According to DFT (PBEsol), Cu₂ZnSnS₃Se [P1] (+1% uniaxial strain along [010]) has a lowest optical phonon at the zone centre (negative if imaginary) of 69.00 cm⁻¹.
According to DFT (LDA), Rb3TeF [Pm-3m] (+3% biaxial strain in the (001) plane, other dimensions held) has an energy relative to the unstrained cell of 9.442 meV/atom and a mean in-plane stress, positive in tension of 1.579 GPa.
At the DFT (r2SCAN) level, KNa2SbSeS3 [Cm] shows a density of 2.947 g/cm³, a mean distance to the nearest neighbour of 2.581 Å, a lattice constant a of 8.200 Å, a lattice constant b of 9.703 Å, a lattice constant c of 6.752 Å and a β of the conventional cell of 126.7 °.
According to hybrid DFT (HSE06), Sc2Ru3Sn [P-3m1] has a density of states within about 0.2 eV of the Fermi level of 0.432 states/eV per atom.